Task: estimate the r2SCAN+D3(BJ)-ATM result for the neutral fluorine self-interstitial (F_{i}) in Ag5InF8 [I-4, no. 82] (vs. pure elements, 28 atoms/cell) (remark: doubtful: it includes the strain energy of another functional's geometry).
Answer: formation energy E_f -0.71 eV

Task: estimate the AM05 result for neutral antisite tin on the magnesium sublattice (Sn_{Mg}) in Mg2YSnN [P4/mmm, no. 123] (vs. pure elements, 30 atoms/cell) (remark: doubtful: it includes the strain energy of another functional's geometry).
Answer: formation energy E_f 1.86 eV

Task: estimate the PBEsol result for neutral antisite gallium on the magnesium sublattice (Ga_{Mg}) in Mg2Ga5 [I4/mmm, no. 139] (magnesium-rich, 28 atoms/cell).
Answer: formation energy E_f 0.90 eV

Q: What does r²SCAN give for a neutral Ba vacancy (site 2 of 2) in Ba3Sc2BiO9 [P-3m1] (30-atom cell, from the pure elements)?
A: The formation energy E_f is 10.38 eV.

Q: What does HSE06 give for a neutral vacancy on the oxygen sublattice (V_{O}) in KAs4O6Br [P6/mmm, no. 191] (vs. pure elements, 36 atoms/cell) (remark: doubtful: it includes the strain energy of another functional's geometry)?
A: The formation energy E_f is 3.58 eV.

Task: estimate the r²SCAN result for a neutral vacancy on the cesium sublattice (V_{Cs}) in CsLaIn2Br6 [R3, no. 146] (vs. pure elements, 40 atoms/cell).
Answer: formation energy E_f 3.69 eV

Q: What does r²SCAN give for a neutral vacancy on the silver sublattice (V_{Ag}) (site 1 of 2) in Ag2SnAsSe4 [P1, no. 1] (vs. pure elements, 32 atoms/cell) (remark: doubtful: the cells may differ in a second way, such as a distortion that only some of them made, so their differences needn't come from the stated change)?
A: The formation energy E_f is 0.23 eV.

Q: What does r2SCAN+SOC give for neutral antisite zinc on the silicon sublattice (Zn_{Si}) (site 2 of 3) in Ru6ZnSi5 [C2/m, no. 12] (vs. pure elements, 24 atoms/cell) (remark: doubtful: it includes the strain energy of another functional's geometry)?
A: The formation energy E_f is 1.12 eV.

Task: estimate the optB88-vdW result for the neutral nitrogen self-interstitial (N_{i}) in CrMoCN [P-3m1, no. 164] (vs. pure elements, 32 atoms/cell) (remark: doubtful: it includes the strain energy of another functional's geometry).
Answer: formation energy E_f 3.66 eV

Task: estimate the PBEsol result for neutral antisite germanium on the rhodium sublattice (Ge_{Rh}) in YRhGe [Pnma, no. 62] (vs. pure elements, 24 atoms/cell).
Answer: formation energy E_f 1.40 eV

Task: estimate the PBEsol result for neutral antisite rhodium on the nickel sublattice (Rh_{Ni}) (next to 4 Nb, 4 Ni and 4 Rh) in Nb2Rh3Ni3 [Pmmm, no. 47] (vs. pure elements, 32 atoms/cell).
Answer: formation energy E_f -0.26 eV

Q: What does revTPSS give for a neutral lithium interstitial (Li_{i}) in Ga3AsSb2 [Pmm2, no. 25] (vs. pure elements, 24 atoms/cell) (remark: doubtful: it includes the strain energy of another functional's geometry)?
A: The formation energy E_f is -0.28 eV.